Simulation summary

hybrid DFT (HSE06) run on CaCu5-type SrPt₅, after r2SCAN structural relaxation finished: ρλ along the a axis at constant λ = 15.4 ×10⁻¹⁶ Ω m², ρ₀λ product along c (constant mean free path approximation) = 9.15 ×10⁻¹⁶ Ω m², resistivity-mean free path product ρλ in the constant-λ approximation (from the orientationally averaged conductivity) = 12.5 ×10⁻¹⁶ Ω m²
r2SCAN with HSE06 band edges run on zincite (zinc oxide), point defect Asᵢ (remark: a lower state may be missing; such peaks were too low in GaN) finished: photoluminescence peak energy for radiative recombination of a valence-band hole with the defect in charge state +1 = 1.03 eV
RPBE run on hcp ruthenium, diffusion of the Ni_{Ru}-V_{Ru} complex, path: the lowest for long-range travel (remark: a rival form or path lies close; the same calculation in PBEsol missed its lab check) finished: lowest principal component of the activation elastic dipole tensor, transition state minus the orientation average of the ground state (positive if the crystal expands) = -0.5 eV, intermediate principal value of the saddle-point elastic dipole tensor relative to the orientation-averaged ground state (positive = expansive) = 0.3 eV, maximum eigenvalue of the elastic dipole difference P_saddle − ⟨Pgs⟩, with ⟨ ⟩ the average over orientations (positive = expansive) = 10.6 eV
r2SCAN+rVV10 run on OH-terminated α-cristobalite SiO₂(101) bearing 4.9 single Si–OH groups per square nanometer, C atom (in C2H6InO3; bonded to 3 H and O) of the adsorbed product of the step O-InMe2* + O3 → O-InMe(OOOMe)* (earlier: InMe3 binds at O-H and loses Me as CH4), adsorbed at an areal density of 0.61/nm² (remark: the product may have lower forms) finished: d_C-H = 1.09 Å, d_C-O = 1.43 Å, perpendicular height above the outermost heavy atom of the adsorbate-free substrate = 2.1 Å